HSE gives an Ag-for-Hf substitution (AgHf) in ordered Hf0.5Zr0.5O2 (Pc, monoclinic) (polar orthorhombic phase, Hf and Zr in alternate (001) planes, charge 0, spin 1/2, about C1 symmetry, nucleus: Hf with 8 O at 2.04 to 2.69 Å, 2.69 Å from the atom with the most spin) (remark: hardly checked against measurements for such a metal; the isotropic part lacks core polarization) a ¹⁷⁷Hf Fermi contact hyperfine interaction of -9.02 MHz and a ¹⁷⁷Hf anisotropic hyperfine parameter b (A∥ = a + 2b) of -0.43 MHz. DD-PBE0 on HSE06 geometries gives a complex of a Si-for-Hf substitution and a C-for-O substitution (SiHf–CO) in polar orthorhombic HfO2 (Pca21, orthorhombic) (charge -1, spin 1/2, on the O site with 4 Hf at a mean 2.18 Å, about C1 symmetry, nucleus: Hf with 6 O at 2.05 to 2.29 Å and 1 C at 2.42 Å, 2.42 Å from the atom with the most spin) (remark: this charge is never the stable one; the electron may be partly the host's own; the isotropic part lacks core polarization) a ¹⁷⁷Hf Fermi contact hyperfine interaction of -12.9 MHz and a ¹⁷⁷Hf anisotropic hyperfine parameter b (A∥ = a + 2b) of 0.94 MHz.